First-principles data

## Cl on the Si sublattice at the coincidence-site interface of B20 CoSi(001) and O-terminated α-quartz SiO2(0001), substituting on the most open Si site, one solute atom per 1.54 nm², matched at 8:7 surface cells, rotated by 0°, SiO2 strained by 2.9% and 1.8%
r2SCAN results
remark: not checked against measurements; an idealized interface, with no sites tried inside the SiO2; the partner has distorted; the host has moments that may be an artifact; the interface was relaxed in a higher electronic state; the solute relaxes over 1 Å off that site
segregation energy relative to a substitutional site in bulk CoSi (negative = favorable segregation): -4.95 eV

## Cl substituting for Si at the coincidence interface of B20 CoSi(001) with Ti(0001), substituting for Si 0.3 Å from the interface plane, one solute atom per 1.15 nm², matched at 6:15 surface cells, rotated by 0°, Ti strained by 3.4% and -0.5%
r2SCAN results
remark: not checked against measurements; an idealized interface, with no sites tried inside the Ti; the partner has distorted; a lower structure may exist; a lower, rearranged form isn't counted; the host has moments that may be an artifact; the interface was relaxed in a higher electronic state
segregation energy relative to a substitutional site in bulk CoSi (negative = favorable segregation): -2.70 eV